When gaseous GeMeF (name: fluoro(methyl)germanium) is calculated with ωB97M-V//ωB97X-D3(BJ), the Ge 4p character of the vertically ionized orbital is 34 %, the C 2p character of the vertically ionized orbital is 27 %, the Ge 4s character of the vertically ionized orbital is 21 %, the F 2p character of the vertically ionized orbital is 8 %, the H 1s character of the vertically ionized orbital is 4 % and the r.m.s. radius of the orbital that loses an electron on vertical ionisation is 1.7 Å.